First-principles data

At the optB88-vdW//r2SCAN+rVV10 level, the reaction O-H* + Mo(PhEt)2 → O-Mo(PhEt)(PhEt·H)* (Mo(PhEt)2 = bis(ethylbenzene)molybdenum) at a full inhibitor layer of (dimethylamino)trimethylsilane (bound by SiMe3(NMe2) + H* → SiC3H9* + C2H7N; 2.8 per nm²) on a-SiO2 (4.1 OH/nm²) (1.45 nm² supercell) (remark: not checked against measurements; a spectator ligand has slipped on or left its metal; an unconfirmed saddle; one patch of a glass that a learned potential made; the slab has a lower form) shows an apparent barrier (transition state vs. separated reactants) of 2.54 eV, an Ea from the adsorbed state of 3.51 eV and an increase in TS energy caused by the inhibitor, relative to the uninhibited surface, each at its best site of 3.04 eV.